Simulation summary

1. La$_2$Ag$_2$Sn$_3$ (P2$_1$/m), neutral vacant lanthanum site (12-fold site), 28 atoms per supercell: r2SCAN mean outward shift of the defect site's first shell of neighbours -0.106 Å, largest shift of a host atom 0.260 Å
2. CaPd$_4$Ga$_2$Al (R$\bar{3}$m), neutral aluminum-on-gallium antisite, 32-atom host supercell, chemical potentials taken from the elemental phases: PBEsol (remark: doubtful: a reported test of magnetic order or of stability may not show what is said of it) formation energy -0.49 eV
3. Ag2CdSiSe4 (I-42m), Mg substituting for Ag, 1 in 8: WC computed gap between filled and empty levels 0.000 eV
4. V$_4$AgGaC$_2$ (P$\bar{6}$m2): r²SCAN+D3(BJ)-ATM density of states within about 0.2 eV of the Fermi level 0.527 states/eV per atom